First-principles data

formula & space group & system & theory & remark & result \\
\hline
TaW7 & #123 & (100) plane strained biaxially by +1% & DFT-r2SCAN & - & density of states within about 0.2 eV of the Fermi level 0.334 states/eV per atom; energy relative to the unstrained cell 5.252 meV/atom; mean in-plane stress, positive in tension 5.149 GPa \\
CdPbAs2 & #122 & - & DFT-PBEsol & - & lowest optical phonon at the zone centre (negative if imaginary) 34.46 cm⁻¹ \\
Co2Cu3Al3 & #47 & - & PET-OMat-S (machine-learned potential) & - & shear modulus (Hill average) 42.80 GPa; Young's modulus (Hill average) 116.5 GPa; Poisson's ratio (Hill average) 0.361; longitudinal speed of sound in a polycrystal 5.476 km/s; transverse speed of sound in a polycrystal 2.552 km/s; elastic Debye temperature 370.6 K \\
Nb2CoSb & #11 & - & DFT-HSE06 & doubtful & formation energy -0.18 eV/atom \\